formula & symmetry & system & functional & result \\
\hline
Ge1 Li2 Mg1 Se4 & I-42m & - & derived from HSE06, and from the study of doping limits (r2SCAN+rVV10, against HSE06's band edges) & span between the two doping limits 0.83 eV \\
Ga1 Ge1 Ir1 Yb1 & Pnma & - & r2SCAN meta-GGA & density 11.64 g/cm³; energy above competing phases 32 meV/atom; cohesive energy 4.70 eV/atom; states at Fermi level 1.12 per eV per atom \\
Ga2 Ir1 Ni6 Zn3 & P1 & - & r2SCAN meta-GGA & formation energy -0.28 eV per atom \\
Cs5 Pt1 Rb1 Te2(11-1) & Pm & - & r2SCAN+rVV10 & surface energy 0.28 J/m² \\
CsTcO$_{4}$ (cesium pertechnetate) & Pnma & - & r2SCAN+rVV10 & magnetic moment 0.00 μB per atom \\
Au3 Zn1(201) & Cmce & - & r2SCAN meta-GGA & work function 5.03 eV \\
Mg3HfTi5O3N6 & C2/m & - & r2SCAN meta-GGA & work function of the lowest termination of the easiest face 1.43 eV \\
MgHf2O5 & Cmcm & (001) surface & r2SCAN meta-GGA & surface energy 1.19 J/m² \\